DFT results

According to r²SCAN, tetragonal InAl4N2As3 in I-4m2 (fixed GaAl4N2As3 cell) has a near-Fermi-level density of states (DOS, window half-width ≈ 0.2 eV) of 0.098 states/eV per atom.
At the HSE level, tetragonal yttrium zirconium arsenide (Y2ZrAs3) in I4/mmm shows a near-Fermi-level density of states (DOS, window half-width ≈ 0.2 eV) of 0.245 states/eV per atom, an isotropic shear modulus μ (Hill approximation) of 64.51 GPa, an isotropic Young's modulus in the Voigt–Reuss–Hill (VRH) scheme of 158.0 GPa, a C11 of 175.3 GPa, a C12 of 84.49 GPa and a C13 of 27.12 GPa.
According to optB88-vdW, Y3Mg2In in P4/mmm has a near-Fermi-level density of states (DOS, window half-width ≈ 0.2 eV) of 1.068 states/eV per atom.
At the TM level, tetragonal zirconium niobium arsenide (ZrNbAs) in I4/mmm shows a near-Fermi-level density of states (DOS, window half-width ≈ 0.2 eV) of 0.537 states/eV per atom.
According to r²SCAN, rhombohedral niobium iridium silicide (NbIr3Si4) in R3 has a near-Fermi-level density of states (DOS, window half-width ≈ 0.2 eV) of 0.381 states/eV per atom.
At the r²SCAN level, WRu in P42/mmc shows a near-Fermi-level density of states (DOS, window half-width ≈ 0.2 eV) of 1.150 states/eV per atom.
At the HSE level, tetragonal barium strontium gallium oxide (BaSr2GaO) in P4/mmm shows a near-Fermi-level density of states (DOS, window half-width ≈ 0.2 eV) of 0.708 states/eV per atom.
According to SOGGA11, In3Bi2 in P-3m1 has a near-Fermi-level density of states (DOS, window half-width ≈ 0.2 eV) of 0.434 states/eV per atom.
At the BLYP level, tetragonal intermetallic AgLaPt in P4/nmm (fixed MgLaPt cell) shows a near-Fermi-level density of states (DOS, window half-width ≈ 0.2 eV) of 0.476 states/eV per atom.
At the r2SCAN+SOC level, tetragonal intermetallic Nb5Mo3 in P4/mmm (at a pressure of 4.5 GPa) shows a near-Fermi-level density of states (DOS, window half-width ≈ 0.2 eV) of 0.724 states/eV per atom.
At the SCAN level, hexagonal tin germanide (SnGe) in P63mc (-0.5% uniaxial strain parallel to [0001]) shows a near-Fermi-level density of states (DOS, window half-width ≈ 0.2 eV) of 0.030 states/eV per atom, an energy difference ΔE with respect to the unstrained lattice of 0.278 meV atom⁻¹ and a σ (uniaxial, tension positive) of -0.582 GPa.
At the GGA-PBEsol level, rhombohedral indium phosphide (In3P2) in R-3m (fixed In3As2 cell) shows a near-Fermi-level density of states (DOS, window half-width ≈ 0.2 eV) of 0.318 states/eV per atom.
At the HSEsol level, tetragonal intermetallic Ti2InAl in P4/mmm shows a near-Fermi-level density of states (DOS, window half-width ≈ 0.2 eV) of 0.558 states/eV per atom and a mean Fermi speed of 4.161 10⁵ m/s.
According to HSE, orthorhombic intermetallic Sc2HfPt3 in Immm has a near-Fermi-level density of states (DOS, window half-width ≈ 0.2 eV) of 0.390 states/eV per atom.
According to HISS+SOC, trigonal Ge4PbC3 in P3m1 (fixed Ge4SnC3 cell) (remark: doubtful) has a near-Fermi-level density of states (DOS, window half-width ≈ 0.2 eV) of 0.088 states/eV per atom.
At the r2SCAN+SOC level, monoclinic intermetallic La2Ag3Al in Cm shows a near-Fermi-level density of states (DOS, window half-width ≈ 0.2 eV) of 0.697 states/eV per atom.
According to rSCAN, cubic intermetallic CaLaAuGa in F-43m has a near-Fermi-level density of states (DOS, window half-width ≈ 0.2 eV) of 0.593 states/eV per atom and a mean Fermi speed of 5.174 10⁵ m/s.
According to rVV10, hexagonal HfMoSe2Te2 in P-6m2 (fixed TiMoSe2Te2 cell) has a near-Fermi-level density of states (DOS, window half-width ≈ 0.2 eV) of 0.616 states/eV per atom.
According to OFR2, 3R-niobium(IV) sulfide ((0001) biaxial strain, ε = +1%) has a near-Fermi-level density of states (DOS, window half-width ≈ 0.2 eV) of 1.002 states/eV per atom and a mean Fermi speed of 2.036 10⁵ m/s.
According to LAK, ScHfAu2 in Fm-3m has a near-Fermi-level density of states (DOS, window half-width ≈ 0.2 eV) of 0.811 states/eV per atom and a mean Fermi speed of 4.682 10⁵ m/s.
According to r²SCAN, hexagonal yttrium zirconium copper germanide (YZrCu2Ge2) in P-6m2 has a near-Fermi-level density of states (DOS, window half-width ≈ 0.2 eV) of 0.398 states/eV per atom.
According to GGA-PBEsol, MgAgInAl in Cm has a near-Fermi-level density of states (DOS, window half-width ≈ 0.2 eV) of 0.266 states/eV per atom, a mean Fermi speed of 10.22 10⁵ m/s, an isotropic shear modulus μ (Hill approximation) of 25.24 GPa, an isotropic Young's modulus in the Voigt–Reuss–Hill (VRH) scheme of 66.47 GPa, an unscreened plasma energy averaged over polarisation directions of 6.283 eV and an orientationally averaged ρλ figure of merit of 14.04 10⁻¹⁶ Ω m².
According to r²SCAN, cubic intermetallic SrCu4In in F-43m has a near-Fermi-level density of states (DOS, window half-width ≈ 0.2 eV) of 0.426 states/eV per atom, an unscreened plasma energy averaged over polarisation directions of 4.779 eV and an orientationally averaged ρλ figure of merit of 13.09 10⁻¹⁶ Ω m².
According to TPSS, B1 zirconium(III) nitride (-1.5% uniaxial strain parallel to [111]) has a near-Fermi-level density of states (DOS, window half-width ≈ 0.2 eV) of 0.327 states/eV per atom and a mean Fermi speed of 10.15 10⁵ m/s.
At the GGA-PBEsol level, orthorhombic intermetallic Sc2PdCuAl4 in Amm2 (fixed Y2PdCuAl4 cell) shows a near-Fermi-level density of states (DOS, window half-width ≈ 0.2 eV) of 0.346 states/eV per atom.
According to r2SCAN-L, tetragonal intermetallic Mg6LaSc in P4/mmm has a near-Fermi-level density of states (DOS, window half-width ≈ 0.2 eV) of 0.552 states/eV per atom.
According to r2SCAN+D3(BJ)+SOC, HfRh2Zn in Fm-3m has a near-Fermi-level density of states (DOS, window half-width ≈ 0.2 eV) of 0.166 states/eV per atom and a mean Fermi speed of 4.766 10⁵ m/s.
According to HSE, tetragonal ThSiSe in I4/mmm (under +1.5% shear between [110] and [001]) has a near-Fermi-level density of states (DOS, window half-width ≈ 0.2 eV) of 0.075 states/eV per atom, an energy difference ΔE with respect to the unstrained lattice of 1.032 meV atom⁻¹ and a shear stress σs of 0.945 GPa.
At the WC level, cubic Cu3Ge (tricopper germanide) in Pm-3m shows a near-Fermi-level density of states (DOS, window half-width ≈ 0.2 eV) of 0.312 states/eV per atom and a mean Fermi speed of 9.778 10⁵ m/s.
According to vdW-DF3-opt1, rhombohedral La2AsTe in R-3m has a near-Fermi-level density of states (DOS, window half-width ≈ 0.2 eV) of 0.427 states/eV per atom and a mean Fermi speed of 5.670 10⁵ m/s.
According to BLYP, Ta2RuN in P-6m2 has a near-Fermi-level density of states (DOS, window half-width ≈ 0.2 eV) of 0.968 states/eV per atom and a mean Fermi speed of 2.695 10⁵ m/s.
At the r2SCAN+D3(BJ)-ATM level, trigonal cesium lithium cadmium fluoride (CsLiCdF6) in P312 shows a near-Fermi-level density of states (DOS, window half-width ≈ 0.2 eV) of 1.075 states/eV per atom.